First-principles data

formula; symmetry; functional; remark; result
YScGaN3; P3m1; DFT (LDA); -; hole mass (harmonic mean over directions) 0.646 m_e
Sc4N2O3; C2/m; DFT-r2SCAN; doubtful; hole mass (harmonic mean over directions) 3.060 m_e
Ba4Si2Se3S5; P1; TASK; doubtful; hole mass (harmonic mean over directions) 0.616 m_e
Na2SiSeO6; R3; DFT-PBEsol; doubtful; hole mass (harmonic mean over directions) 7.346 m_e
Ti4PdPt3Ge4; P-43m; DFT-PBEsol; -; "hole mass (harmonic mean over directions) 0.696 m_e; shear modulus (Hill average) 61.87 GPa; Young's modulus (Hill average) 164.7 GPa; highest zone-centre vibration of the computed cell 288.9 cm⁻¹; energy of mixing from TiPtGe and TiPdGe in the F-43m structure 0.618 meV/atom; Poisson's ratio (Hill average) 0.331"
Sr2AgSb; R-3m; DFT-HSE06; doubtful: the gap is so narrow that the bands may be inverted; hole mass (harmonic mean over directions) 0.077 m_e
Zn5Se4Te; R3m; DFT-PBEsol; -; hole mass (harmonic mean over directions) 0.242 m_e
K2YScTe4; P2/m; DFT (LDA); -; hole mass (harmonic mean over directions) 0.271 m_e
AgCuGa2S2Te2; C2; optB88-vdW+U; -; hole mass (harmonic mean over directions) 0.203 m_e
ZnGa2Se2S2; C2; DFT-r2SCAN; -; "hole mass (harmonic mean over directions) 0.440 m_e; highest zone-centre vibration of the computed cell 340.1 cm⁻¹; energy of mixing from ZnGa2Se4 and ZnGa2S4 in the I-42m structure 4.266 meV/atom"
MgIn2GeO6; R3; DFT-r2SCAN; -; hole mass (harmonic mean over directions) 1.962 m_e
SnPbZn2SeTe3; Pm; DFT-r2SCAN; -; hole mass (harmonic mean over directions) 0.321 m_e